First-principles data

Crystal & Space group & System & Functional & Remark & Result & lab value \\
\hline
tetragonal Ta4MoC5 & I4/m, #87 & compare: mixture & RPBE & - & RPBE equilibrium volume 11.21 Å³ per atom; E_form (GGA-RPBE) -0.404 eV per atom & - \\
monoclinic CoNbO4 & C2/m, #12 & no spin & r2SCAN+U & - & mass per unit volume 5.08 g cm⁻³ & - \\
trigonal CrSeCl & P-3m1, #164 & - & r2SCAN+rVV10 & - & mass per unit volume 4.34 g cm⁻³; cohesive energy Ec 3.77 eV per atom & - \\
orthorhombic MnI2 & Ibam, #72 & - & HSE06+D3 & - & net magnetic moment μ 0.00 μB per atom & - \\
monoclinic SbOF & P21/m, #11 & - & diffusion Monte Carlo on cohesion (with LDA's fixed nodes, against r2SCAN+rVV10) & - & DMC correction to E_coh -0.16 eV per atom & - \\
triclinic InAsO4·H2O & P-1, #2 & - & r2SCAN+rVV10 & - & formation energy -1.47 eV per atom & - \\
monoclinic Fe5F12 & C2/m, #12 & - & DFT-PBE & - & net magnetic moment μ 0.00 μB per atom & - \\
monoclinic Cr2VMoO8 & Cm, #8 & - & r2SCANh & - & calculated Eg 1.33 eV & - \\
monoclinic Y2Hf4O11 & Cm, #8 & - & DFT-PBE & - & mass per unit volume 8.49 g cm⁻³; formation energy with respect to competing phases 1 meV atom⁻¹; cohesive energy Ec 7.54 eV per atom & - \\
hexagonal Sr3MnN3H & P63/m, #176 & - & DFT (r2SCAN) & - & mass per unit volume 4.57 g cm⁻³; formation energy with respect to competing phases -39 meV atom⁻¹; cohesive energy Ec 4.06 eV per atom; DOS at the Fermi level 0.37 per eV per atom & - \\
GdBS3 & Pna21 & - & DFT-PBE & - & formation energy -1.24 eV per atom & - \\
tetragonal Th2SbON & I-4m2, #119 & - & r2SCANh & - & formation energy -2.51 eV per atom & - \\
monoclinic K2NiIrO6 & C2/c, #15 & - & r2SCAN+U & - & mass per unit volume 4.91 g cm⁻³; formation energy with respect to competing phases 20 meV atom⁻¹ & - \\
SrLaAlO4 & Cmcm & - & DFT (r2SCAN) & - & mass per unit volume 5.94 g cm⁻³; cohesive energy Ec 6.40 eV per atom & SrLaAlO4 (tetragonal, I4/mmm): density 5.93 g/cm³ \\
monoclinic NpFe2Ge2 & C2/m, #12 & - & DFT (r2SCAN) & - & cell volume per atom 17.2 Å³ per atom & - \\
MgRhF6 & R-3 & - & DFT (r2SCAN) & - & shear modulus 32 GPa; elastic modulus (E) 73 GPa & - \\
RbCrCl4 & P4/mmm & - & DFT (r2SCAN) & - & magnetization μ_0M (r2SCAN) 0.00 T & - \\
D03 PrMg3 & - & - & r2SCAN+rVV10 & 4f moments left out & net magnetic moment μ 0.00 μB per atom & - \\
orthorhombic K2NaGaAs2 & Ibam, #72 & - & r2SCAN+rVV10 & - & shear modulus 16 GPa; elastic modulus (E) 39 GPa & - \\
triclinic BiCoAsO6 & P1, #1 & - & r2SCAN+U & - & formation energy -1.23 eV per atom & - \\
KTiMnH7 & C2/m & - & DFT-PBE & - & largest atom-resolved magnetic moment 0.16 μB; magnetic polarization J 0.00 T; energy advantage of parallel spin alignment over the best alternative arrangement -1 meV per magnetic atom & - \\
tetragonal Rb2FeCl6 & I4/mmm, #139 & - & DFT-PBE & - & largest atom-resolved magnetic moment 3.22 μB; magnetic polarization J 0.18 T; spin polarization ratio at the Fermi energy (absolute value) 81 %; energy advantage of parallel spin alignment over the best alternative arrangement 10 meV per magnetic atom & - \\
monoclinic Ra2AcPaO6 & C2/m, #12 & - & DFT (r2SCAN) & - & net magnetic moment μ 0.00 μB per atom & - \\
orthorhombic Zr3Si2B4 & Immm, #71 & - & DFT-PBE & - & cell volume per atom 12.9 Å³ per atom & - \\